First-principles data

Ti5VC3 (space group Cmmm) by GGA-PBEsol => density of states within about 0.4 eV of the Fermi level 0.650 states/eV per atom